Computed values

(1 0 0) orthorhombic La$_3$AlO surface (Cmcm, #63), 5.7-Å-thick slab by DFT-PBEsol -> density of states within about 0.2 eV of the Fermi level 1.086 states/eV per atom
rhombohedral KNbO$_3$ (R3m, #160), substitutional Si on the O site, substitution level 1/21 by DFT (r2SCAN) (remark: doubtful) -> largest spin moment on one atom 0.733 μB
ZrIn$_3$, film with its surfaces parallel to the (100) planes, t ≈ 11 Å, outermost In atoms replaced with Pb by DFT-PBEsol -> work function 3.87 eV
tetragonal Sc$_2$FeIr$_5$B$_2$ (P4/mbm, #127), substitutional C on the B site, substitution level 1/8 by DFT (r2SCAN) -> lattice constant a 9.334 Å, lattice constant c 3.046 Å, mean distance from the doped site to its 6 nearest neighbours 2.184 Å, change in volume per atom -0.116 %
monoclinic Zr$_4$BTe$_4$ (C2/m, #12) by hybrid DFT (HSE06) -> computed band gap 0.00 eV
(1 1 0) tetragonal Hf$_5$Mn$_4$Ga surface (P4/mmm, #123), 4.5-Å-thick slab by HISS -> computed band gap 0.00 eV
orthorhombic Ca$_2$SiS$_4$ (Ama2, #40) by hybrid DFT (HSE06) -> computed widest gap near the Fermi level 4.247 eV, computed gap between filled and empty levels 4.247 eV
(1 1 0) tetragonal MnFe$_3$PtNi$_3$ surface (P4mm, #99), 5.5-Å-thick slab by DFT-PBEsol -> computed band gap 0.00 eV
tetragonal BaSr$_2$CaMg$_4$Co$_4$Ga$_8$ (I4/mmm, #139) by DFT-PBEsol -> formation energy -0.29 eV per atom
tetragonal Y$_3$Zn$_2$Ga (P4/mmm, #123) by DFT-PBEsol -> volume 21.9 Å³ per atom
monoclinic Y$_6$BiSe$_5$ (C2/m, #12), neutral Se monovacancy (site 1 of 3), 36-atom cell, chemical potentials of the pure elements by DFT-PBEsol -> formation energy 3.94 eV
tetragonal Sc$_2$InSi$_2$ (P4/mbm, #127) by SevenNet-l3i5 (machine-learned potential) -> formation energy -0.59 eV per atom
monoclinic RhNiPt$_3$ (Cm, #8) by DFT (r2SCAN) -> magnetic moment 0.58 μB per atom
NbPd (P4/mmm), (101) surface, 9.2 Å film by SCAN+rVV10 -> computed band gap 0.00 eV
weberite Na$_2$NiFeF$_7$, substitutional Ga on the Ni site, substitution level 1/4 by DFT-PBEsol (remark: not the ground state) -> computed widest gap near the Fermi level 0.328 eV, computed gap between filled and empty levels 0.000 eV
(1 0 0) monoclinic SrV$_3$O$_8$ surface (C2/m, #12), 8.6-Å-thick slab by SOGGA -> electron affinity 4.89 eV
MgCN2 (R-3m), Rh substituting for Mg, 1 in 16 by DFT (r2SCAN) -> net spin moment of the cell 0.999 μB, largest spin moment on one atom 0.704 μB
tetragonal CaPd$_2$PAs (I4mm, #107), substitutional Si on the As site, substitution level 1/9 by hybrid DFT (HSE06) (remark: doubtful: it includes the strain energy of another functional's geometry) -> substitution energy -0.25 eV
Ga3SeS2 (Cm), sheet, 1 layer by HSE06+D3(BJ) -> electron effective mass 0.20 electron masses
monoclinic GaAl$_3$AsP$_2$Bi (Cm, #8) by PET-OMAD-S (machine-learned potential) -> bulk modulus 64 GPa
PtPdSi2 (P21/m), neutral Pt vacancy, 32-atom cell, from the pure elements by DFT (r2SCAN) -> formation energy 2.39 eV
cubic Laves phase LaAl$_2$, substitutional In on the Al site, substitution level 1/16 by DFT (r2SCAN) -> substitution energy -0.02 eV
Ge6SSeTe4 (#6), neutral Se self-interstitial, 24-atom supercell, referenced to the pure elements by hybrid DFT (HSE06) (remark: doubtful: it includes the strain energy of another functional's geometry) -> formation energy 1.07 eV
(11-20) trigonal KLiPdCl$_6$ surface (P312, #149), 6.3-Å-thick slab by rSCAN (remark: doubtful: it includes the strain energy of another functional's geometry) -> surface energy 0.21 J/m²
(10-10) trigonal Pb$_6$STe$_5$ surface (P-3m1, #164), 7.8-Å-thick slab by HISS+SOC -> computed smallest direct gap 0.932 eV
orthorhombic OsTe$_2$ (Pnnm, #58) by DFT (LDA) (remark: doubtful: it includes the strain energy of another functional's geometry) -> formation energy -0.12 eV per atom
trigonal Sc$_2$Pt$_3$Sn (P-3m1, #164) by r2SCAN+SOC -> density of states within about 0.4 eV of the Fermi level 0.467 states/eV per atom
Ta6Cr5Mn (Immm), (001) surface, 6.5 Å film by DFT-PBEsol -> density of states within about 0.2 eV of the Fermi level 1.249 states/eV per atom, largest spin moment on one atom 1.145 μB
Ti5Ni7 (P-3m1), (10-10) surface, 8.2 Å film by DFT-PBEsol -> surface energy 2.38 J/m²
tetragonal SrPdAuSn$_2$ (P4/nmm, #129) by DFT (LDA) -> density of states within about 0.2 eV of the Fermi level 0.429 states/eV per atom
two-layer pseudowollastonite (CaSiO$_3$) (C2/c, #15) by r2SCAN+D3(BJ) -> computed widest gap near the Fermi level 5.455 eV, computed gap between filled and empty levels 5.455 eV
tetragonal Zr$_2$PdNiCu$_2$Ga$_2$ (P-4m2, #115), substitutional Zn on the Ga site, substitution level 1/8 by r2SCAN+rVV10 -> density of states within about 0.4 eV of the Fermi level 0.429 states/eV per atom